First-principles data

NdPdAs [P63/mmc] by r2SCAN+SOC (remark: The undoped crystal's own electrons and holes change the coefficient by 10 μV/K or more up to 10²⁰ per cm³ at 300 K, up to 10²¹ at 600 K and up to 10²¹ at 900 K, and the second set's often at heavier doping and lower temperature too. Those values, of which some even have their sign reversed, hang on the overlap, and on giving electrons and holes the same relaxation time. r2SCAN can close a real gap. In the DFT code and without spin-orbit coupling, HSE06 gives these bands no gap) → intrinsic Seebeck coefficient at room temperature with DOS scattering 66 uV/K, intrinsic Seebeck coefficient at 600 K with DOS scattering 103 uV/K, intrinsic Seebeck coefficient at 900 K with DOS scattering 92 uV/K
Ag$_2$S [Cmcm] by r2SCAN meta-GGA → high-frequency dielectric constant 8.25, ionic dielectric constant 3.82, optical index n 2.87, optical birefringence 0.294, R (below E$_g$) 0.234, electronic contribution to the polarizability 10.3 Å³ per formula unit; vs lab value: Ag2S (P21/c): refractive index 3.55 (at 589 nm, only one index listed)
Zr$_2$TiPt$_4$Sb$_4$ [I$\bar{4}$2m] by r2SCAN meta-GGA → high-frequency dielectric constant 16.6, ionic dielectric constant 3.02, optical index n 4.08, optical birefringence 0.087, R (below E$_g$) 0.368, electronic contribution to the polarizability 49.7 Å³ per formula unit
Bi$_8$Te$_3$ [R$\bar{3}$m] by r2SCAN+rVV10 → Δa/a$_0$ in percent at a ΔV/V$_0$ of 1% 0.15, per cent change in c-axis length for a unit-cell volume change of 1 per cent 0.71
gamma-MnS by r2SCAN meta-GGA → root-mean-square displacement of Mn along one axis at 298 K 0.131 angstrom, root-mean-square displacement of S along one axis at 298 K 0.124 angstrom
Y$_2$ZrO$_5$ [Pnma], holes in the valence band by HSE06+SOC → thermopower at 600 K for a doping level of 1e+18 cm⁻³ 681 uV/K, thermopower at 600 K for a doping level of 1e+19 cm⁻³ 484 uV/K, thermopower at 600 K for a doping level of 1e+20 cm⁻³ 295 uV/K, thermopower at 600 K for a doping level of 1e+21 cm⁻³ 140 uV/K
CdZnSeS [P3m1], electrons by HSE06+SOC → thermopower at room temperature for a doping level of 1e+18 cm⁻³ -255 uV/K, thermopower at room temperature for a doping level of 1e+19 cm⁻³ -95 uV/K, thermopower at room temperature for a doping level of 1e+20 cm⁻³ -25 uV/K
Ag2BeSnS4 [I-42m], holes by HSE06+SOC → thermopower at room temperature for a doping level of 1e+18 cm⁻³ 583 uV/K, thermopower at room temperature for a doping level of 1e+19 cm⁻³ 386 uV/K, thermopower at room temperature for a doping level of 1e+20 cm⁻³ 202 uV/K, thermopower at room temperature for a doping level of 1e+21 cm⁻³ 81 uV/K
MgSe$_2$O$_5$ [Pbcn] by r2SCAN meta-GGA → high-frequency dielectric constant 3.47, ionic dielectric constant 5.26, optical index n 1.86, optical birefringence 0.029, R (below E$_g$) 0.091, electronic contribution to the polarizability 11.6 Å³ per formula unit
C$_5$H$_3$N$_3$ [P2$_1$2$_1$2$_1$] by r2SCAN+rVV10 → mean vibrational wavenumber of the C sublattice 850 cm^-1, mean vibrational wavenumber of the H sublattice 1669 cm^-1, mean vibrational wavenumber of the N sublattice 628 cm^-1
NiIrTeO6 [P-31c] by r2SCAN+U → F$_{vib}$(50 K) 70 meV atom⁻¹, F$_{vib}$(100 K) 69 meV atom⁻¹, F$_{vib}$(200 K) 61 meV atom⁻¹, F$_{vib}$(298 K) 46 meV atom⁻¹, F$_{vib}$(600 K) -35 meV atom⁻¹, F$_{vib}$(1000 K) -198 meV atom⁻¹
A15 V$_3$Pt by r2SCAN meta-GGA → pressure shift rate of the highest-frequency vibrational mode 1.2 cm-1/GPa, Grüneisen parameter γ$_i$ of the highest-wavenumber mode 0.90, elastic bulk modulus 214 GPa
Li8GeO6 [P63cm] by r2SCAN meta-GGA → maximum Pockels coefficient r$_{max}$ 1.09 pm/V, largest EO figure of merit n³r 5.00 pm/V, maximum electro-optic figure of merit n³r/ε (ε along the field) 0.71 pm/V
CoSb2O4 [P42/m] by r2SCAN+U → largest phonon frequency in the Brillouin zone 734 cm^-1, mean vibrational frequency 313 cm^-1, Debye temperature θ$_D$ from the average phonon frequency 600 K, largest phonon band gap 44 cm^-1, zero-point energy 58.1 meV atom⁻¹, constant-volume specific heat capacity at 298 K 0.382 kJ/(kg K)
c-BN by r2SCAN meta-GGA → average linear TEC at T = 200 K 0.6 ×10⁻⁶ K⁻¹, average linear TEC at room temperature 1.8 ×10⁻⁶ K⁻¹, average linear TEC at T = 400 K 2.9 ×10⁻⁶ K⁻¹, average linear TEC at T = 500 K 3.7 ×10⁻⁶ K⁻¹, average linear TEC at T = 700 K 4.7 ×10⁻⁶ K⁻¹, average linear TEC at T = 1000 K 5.4 ×10⁻⁶ K⁻¹; vs lab value: linear thermal expansion coefficient 3.5 10⁻⁶/K (cubic)
SrGeO4H2 [I-42d], holes by r2SCAN+SOC (remark: The holes are so heavy that they may hop rather than move in bands, which the calculation assumes) → thermopower at 900 K for a doping level of 1e+18 cm⁻³ 880 uV/K, thermopower at 900 K for a doping level of 1e+19 cm⁻³ 682 uV/K, thermopower at 900 K for a doping level of 1e+20 cm⁻³ 484 uV/K, thermopower at 900 K for a doping level of 1e+21 cm⁻³ 285 uV/K
BaBiRuO$_6$ [P312] by r2SCAN and HSE06 → maximum e$_{33}$ over all directions 0.35 C/m², maximum longitudinal piezoelectric coefficient d$_{33}$* 5.6 pC/N, largest shear piezoelectric modulus d 12.0 pC/N, abs(d$_h$) 0.0 pC/N, maximum longitudinal g coefficient 34.4 mV m/N, maximum k_t² 0.4 %
Sr$_4$Al$_6$O$_{12}$(SO$_4$) [I$\bar{4}$3m] by r2SCAN meta-GGA → formation energy per atom -3.1 eV atom⁻¹
Ba$_2$SrF$_6$ [Immm], CB electrons by HSE06+SOC → thermopower at room temperature for a doping level of 1e+18 cm⁻³ -406 uV/K, thermopower at room temperature for a doping level of 1e+19 cm⁻³ -215 uV/K, thermopower at room temperature for a doping level of 1e+20 cm⁻³ -69 uV/K
RuSbP [Pmn2$_1$], CB electrons by r2SCAN+SOC (remark: The undoped crystal's own electrons and holes change the coefficient by 10 μV/K or more up to 10¹⁸ per cm³ at 300 K, up to 10²⁰ at 600 K and up to 10²⁰ at 900 K, and the second set's often at heavier doping and lower temperature too. Those values hang on the gap, and on giving electrons and holes the same relaxation time. r2SCAN usually makes a gap too narrow. HSE06 gives these bands a gap of 0.61 eV) → thermopower at 900 K for a doping level of 1e+18 cm⁻³ -4 uV/K, thermopower at 900 K for a doping level of 1e+19 cm⁻³ -28 uV/K, thermopower at 900 K for a doping level of 1e+20 cm⁻³ -181 uV/K, thermopower at 900 K for a doping level of 1e+21 cm⁻³ -136 uV/K
BaNi(PO$_4$)$_2$ [P$\bar{3}$], 600 K by r2SCAN+U → κ$_{lat}$ (a axis) 3.2 W/(m·K), κ$_L$,b 3.2 W/(m·K), lattice thermal conductivity along the c axis 1.4 W/(m·K)
Ba$_3$Hf$_2$TiO$_9$ [P$\bar{3}$m1], CB electrons by r2SCAN+SOC → thermopower at 600 K for a doping level of 1e+18 cm⁻³ -723 uV/K, thermopower at 600 K for a doping level of 1e+19 cm⁻³ -525 uV/K, thermopower at 600 K for a doping level of 1e+20 cm⁻³ -330 uV/K, thermopower at 600 K for a doping level of 1e+21 cm⁻³ -151 uV/K
ReGaSi [P4/nmm], 300 K by r2SCAN meta-GGA → lattice heat conductivity 15 W/(m·K), isotopically pure lattice thermal conductivity 15 W/(m·K), κ$_L$ at 100 nm grain size 10 W/(m·K), lattice heat diffusivity 5.6 mm²/s, heat capacity at constant volume (C$_v$) 2.71 MJ/(m³ K), anharmonic linewidth/frequency (heat-capacity-weighted, %) 0.65
ZnInAlO$_4$ [Cmcm] by r2SCAN meta-GGA → formation energy per atom -2.3 eV atom⁻¹